Simulation summary

## G-phase MnAl₁₂, +1.5% (001) biaxial strain
MACE-MPA-0 (machine-learned potential) results
atomic volume: 16.0 Å^3/atom

## cubic scandium dodecaboride
SCAN results
D(E) averaged from about 0.4 eV below to about 0.4 eV above EF: 0.077 states/eV per atom